Computed values

| Formula | Symmetry | Case | Functional | Remark | DOS near EF (about ±0.2 eV) [states/eV per atom] |
|---|---|---|---|---|---|
| SrPd2InSi | P4/nmm | (100) surface, 4.3 Å film | r²SCAN | doubtful | 0.362 |
| NiAu₂Zn | - | (110)-cut slab, about 8 Å thick | WC | - | 0.485 |
| (112̄0) Ti₂Mo₃ surface | R3̄m | 11.0 Å film | r²SCAN | - | 1.003 |
| SrCa2Zn3 | P4/mmm | - | r²SCAN | - | 0.685 |
| (101̄0) Mg₃Pd₂Ag₃ surface | P6̄2m | 18.8 Å film | GGA-PBEsol | - | 0.324 |
| (110) La₄CuZn surface | P4/mmm | 5.2 Å film | r2SCAN+SOC | - | 1.296 |
| (100) Sc₃Mo₄ surface | I4/mmm | 7.9 Å film | GGA-PBEsol | - | 1.499 |
| (100) TaW₄Mo₄ surface | I4/mmm | 9.5 Å film | HSE12s | doubtful | 0.598 |